When the (0001) surface of Fe4CoGa2 (space group R-3m) (17.4 Å film) is calculated with DFT-HSE06, the net magnetization is 1.80 μB/atom.
We ran DFT-r2SCAN on the L12-ordered CrPt3 (111) surface (d_slab = 6.7 Å) and found that its net magnetization is 0.86 μB/atom.
When the TbTlSe2 (11-20) surface (space group R-3m) (d_slab = 6.2 Å) is calculated with DFT-PBEsol, the net magnetization is 1.50 μB/atom.
We ran DFT-PBEsol on a (100) film of MnPd2Ga (about 8 Å thick ({110} on the underlying tetragonal axes)) and found that its net magnetization is 1.08 μB/atom.
We ran DFT-PBEsol on NiAgCu3 (space group R3m) and found that its net magnetization is 0.03 μB/atom.
We ran DFT-PBEsol on the BaUTe4 (110) surface (space group C2/m) (d_slab = 11.1 Å) and found that its net magnetization is 0.33 μB/atom.
When the Mn3Co5Ni2 (110) surface (space group P4/mmm) (d_slab = 3.4 Å) is calculated with DFT-PBEsol (remark: not the ground state), the net magnetization is 2.14 μB/atom.
When the CaFeO3 (100) surface (space group Pnma) (d_slab = 5.3 Å) is calculated with DFT-HSE06, the net magnetization is 0.80 μB/atom.
We ran DFT-r2SCAN on a (10-11)-oriented slab of CoPt4 (roughly 7 Å in thickness, a {733} face of the cubic parent, outermost platinum substituted with palladium) and found that its net magnetization is 0.63 μB/atom.
When the Ta2MnFe (110) surface (space group P4/mmm) (d_slab = 4.3 Å) is calculated with DFT-r2SCAN, the net magnetization is 0.56 μB/atom.
We ran DFT-r2SCAN on the Fe2Co (001) surface (space group Fmmm) (d_slab = 17.8 Å) and found that its net magnetization is 2.41 μB/atom.
We ran DFT-r2SCAN on LiFeSn2O6 (space group C2/c) (remark: not the ground state) and found that its net magnetization is 0.50 μB/atom.
When YMn2Si2 (space group I4/mmm) is calculated with optB86b-vdW, the net magnetization is 0.67 μB/atom.
We ran DFT-HSE06 on Al3VO6 (space group Cm) and found that its net magnetization is 0.20 μB/atom.
We ran WC on the MnAuAg (100) surface (space group I4mm) (d_slab = 8.3 Å) and found that its net magnetization is 1.41 μB/atom.
When AlIrCo4 (space group F-43m) is calculated with DFT-r2SCAN, the net magnetization is 1.30 μB/atom.